Simulation summary

Calculations on NaGaSTe (space group R3m, No. 160) with GGA-PBEsol yield an average electron effective mass of 0.12 m₀. Calculations on Nb4CNS2 (space group P-3m1) with PET-OMAD-S (machine-learned potential) yield a cell volume per atom of 13.2 Å3/atom. Calculations on AgCu<sub>4</sub>Al<sub>5</sub> (space group C2/m, No. 12) (+1.2% [010] uniaxial strain) with GGA-PBE yield a DOS near E<sub>F</sub> (about ±0.2 eV) of 0.220 states/eV per atom, a strain energy of 0.809 meV/atom and a uniaxial stress (tension positive) of 1.618 GPa. Calculations on In3P2Sb (space group P3m1) (+1% biaxial strain in the (0001) plane) with GGA-PBEsol yield a relative change in the (0001) interplanar spacing of -0.598 %. With optB86b-vdW, we obtain for a sheet of In5GaSe6 (remark: doubtful) an electron affinity of 4.56 eV. With GGA-PBE, we obtain for Ti2CoCu (space group P4/mmm) (+2% uniaxial strain along [100], other dimensions held) a calculated VBM–CBM gap of 0.00 eV. Calculations on delafossite ScCuO2 (space group R-3m) with MACE-MPA-0 (machine-learned potential) yield a formation energy from the elements of -2.51 eV atom⁻¹. Calculations on huntite-type LaFe<sub>3</sub>B<sub>4</sub>O<sub>12</sub> with GGA-PBEsol (remark: not the ground state; doubtful) yield an average electron effective mass of 7.02 m₀. With PET-OMat-S (machine-learned potential), we obtain for a two-dimensional crystal of tantalum disulfide (TaS<sub>2</sub>) a wavenumber of the lowest-lying optical phonon at the Brillouin zone centre (negative if imaginary) of 196.8 cm⁻¹. With GGA-PBE, we obtain for β-lithium gallate (+1% biaxial strain parallel to (010), zero out-of-plane strain) a calculated E<sub>g</sub> (direct) of 3.134 eV. Experiment gives unstrained LiGaO2 (orthorhombic, Pna21) a band gap of 5.6 eV. Calculations on VTi<sub>2</sub>NiSi<sub>4</sub> (space group Pm, No. 6) with PET-OMat-S (machine-learned potential) yield a wavenumber of the lowest-lying optical phonon at the Brillouin zone centre (negative if imaginary) of 122.0 cm⁻¹. Calculations on TiSn2SiO8 (space group P3m1) (at 4 GPa) with PBE+U yield an average electron effective mass of 0.84 m₀. With SevenNet-0 (machine-learned potential), we obtain for ScH<sub>2</sub>F (space group P4/mmm, No. 123) a cell volume per atom of 15.8 Å3/atom. With WC, we obtain for ZrW<sub>2</sub>TiSi<sub>4</sub> (space group Pm, No. 6) a DOS near E<sub>F</sub> (about ±0.2 eV) of 0.640 states/eV per atom. With r2SCAN meta-GGA, we obtain for In<sub>2</sub>AlNAs<sub>2</sub> (space group P3m1, No. 156) a DOS near E<sub>F</sub> (about ±0.2 eV) of 0.109 states/eV per atom. Calculations on a sheet of HfVSe2Te2 with HSE06 hybrid DFT (remark: doubtful: this k-mesh is coarse for a metal) yield an E<sub>vac</sub> − E<sub>F</sub> of 5.79 eV.